- Pb(IO₃)₂ in Pbcn: r2SCAN+rVV10 principal component of the electric field gradient at the lead site -13.8 ×10²¹ V/m², electric field gradient asymmetry η at the lead nucleus 0.38, principal component of the electric field gradient at the iodine site -55.2 ×10²¹ V/m², electric field gradient asymmetry η at the iodine nucleus 0.11, size of the I NMR quadrupolar coupling C_Q 919 MHz, highest I NQR frequency 275 MHz
- YMnRuSi₂ in I4̄m2: DFT (r2SCAN) principal component of the electric field gradient at the yttrium site -4.32 ×10²¹ V/m², electric field gradient asymmetry η at the yttrium nucleus 0.00, principal component of the electric field gradient at the manganese site 2.25 ×10²¹ V/m², electric field gradient asymmetry η at the manganese nucleus 0.00, size of the Mn NMR quadrupolar coupling C_Q 18.0 MHz, highest Mn NQR frequency 5.39 MHz
- MnNi4Zn in C2/m: DFT (r2SCAN) principal component of the electric field gradient at the manganese site 1.43 ×10²¹ V/m², electric field gradient asymmetry η at the manganese nucleus 0.84, size of the Mn NMR quadrupolar coupling C_Q 11.4 MHz, highest Mn NQR frequency 3.10 MHz, principal component of the electric field gradient at the zinc site 0.65 ×10²¹ V/m², electric field gradient asymmetry η at the zinc nucleus 0.72
- MgPdCu2 in P4/mmm: DFT (r2SCAN) principal component of the electric field gradient at the magnesium site 0.74 ×10²¹ V/m², electric field gradient asymmetry η at the magnesium nucleus 0.00, size of the Mg NMR quadrupolar coupling C_Q 3.54 MHz, highest Mg NQR frequency 1.06 MHz, principal component of the electric field gradient at the palladium site -5.68 ×10²¹ V/m², electric field gradient asymmetry η at the palladium nucleus 0.00
- Na₂Cm₂Ti₃O₁₀ in I4/mmm: DFT (r2SCAN) principal component of the electric field gradient at the sodium site -0.68 ×10²¹ V/m², electric field gradient asymmetry η at the sodium nucleus 0.00, size of the Na NMR quadrupolar coupling C_Q 1.71 MHz, highest Na NQR frequency 0.854 MHz
- Sr₂Ti₆O₁₃ in C2/m: r2SCAN+U principal component of the electric field gradient at the strontium site 5.78 ×10²¹ V/m², electric field gradient asymmetry η at the strontium nucleus 0.87, size of the Sr NMR quadrupolar coupling C_Q 42.6 MHz, highest Sr NQR frequency 6.64 MHz
- ScAuIn2 in P4/mmm: DFT (r2SCAN) principal component of the electric field gradient at the scandium site 0.27 ×10²¹ V/m², electric field gradient asymmetry η at the scandium nucleus 0.00, size of the Sc NMR quadrupolar coupling C_Q 1.44 MHz, highest Sc NQR frequency 0.309 MHz, principal component of the electric field gradient at the indium site 11.0 ×10²¹ V/m², electric field gradient asymmetry η at the indium nucleus 0.47
- CsHgPaCl₆ in P3̄1c: r2SCAN+rVV10 principal component of the electric field gradient at the chlorine site 3.43 ×10²¹ V/m², electric field gradient asymmetry η at the chlorine nucleus 0.84, size of the Cl NMR quadrupolar coupling C_Q 6.77 MHz, highest Cl NQR frequency 3.76 MHz
- ordered Hf₀.₂₅Ti₀.₇₅Ga in Pmma: DFT (r2SCAN) principal component of the electric field gradient at the hafnium site 9.44 ×10²¹ V/m², electric field gradient asymmetry η at the hafnium nucleus 0.68, size of the Hf NMR quadrupolar coupling C_Q 769 MHz, highest Hf NQR frequency 157 MHz
- Sc₃Ni₂Ga₃ in P6̄2m: DFT (r2SCAN) principal component of the electric field gradient at the scandium site 2.59 ×10²¹ V/m², electric field gradient asymmetry η at the scandium nucleus 0.42, size of the Sc NMR quadrupolar coupling C_Q 13.8 MHz, highest Sc NQR frequency 2.90 MHz, principal component of the electric field gradient at the nickel site 6.20 ×10²¹ V/m², electric field gradient asymmetry η at the nickel nucleus 0.00
- Sr₂Pd₂Sb₃ in Cmcm: r2SCAN+rVV10 principal component of the electric field gradient at the palladium site 1.12 ×10²¹ V/m², electric field gradient asymmetry η at the palladium nucleus 0.30, size of the Pd NMR quadrupolar coupling C_Q 17.8 MHz, highest Pd NQR frequency 5.26 MHz
- TlNiSO₄ in P2₁/m: r2SCAN+U principal component of the electric field gradient at the sulfur site 1.04 ×10²¹ V/m², electric field gradient asymmetry η at the sulfur nucleus 0.96, size of the S NMR quadrupolar coupling C_Q 1.74 MHz, highest S NQR frequency 0.993 MHz
- Ni₅As in C2/m: DFT (r2SCAN) principal component of the electric field gradient at the arsenic site -2.69 ×10²¹ V/m², electric field gradient asymmetry η at the arsenic nucleus 0.62, size of the As NMR quadrupolar coupling C_Q 20.2 MHz, highest As NQR frequency 10.7 MHz
- YRuRhGa₂ in I4̄m2: DFT (r2SCAN) principal component of the electric field gradient at the rhodium site 8.12 ×10²¹ V/m², electric field gradient asymmetry η at the rhodium nucleus 0.00, principal component of the electric field gradient at the gallium site 4.07 ×10²¹ V/m², electric field gradient asymmetry η at the gallium nucleus 0.74, size of the Ga NMR quadrupolar coupling C_Q 16.8 MHz, highest Ga NQR frequency 9.16 MHz
- RbInSiO4 in P31c: DFT (r2SCAN) principal component of the electric field gradient at the rubidium site -4.34 ×10²¹ V/m², electric field gradient asymmetry η at the rubidium nucleus 0.00, size of the Rb NMR quadrupolar coupling C_Q 14.0 MHz, highest Rb NQR frequency 7.01 MHz, principal component of the electric field gradient at the indium site 4.59 ×10²¹ V/m², electric field gradient asymmetry η at the indium nucleus 0.00
- Y₄TiRh₅ in P4/mmm: DFT (r2SCAN) principal component of the electric field gradient at the titanium site 0.90 ×10²¹ V/m², electric field gradient asymmetry η at the titanium nucleus 0.00, size of the Ti NMR quadrupolar coupling C_Q 5.37 MHz, highest Ti NQR frequency 1.15 MHz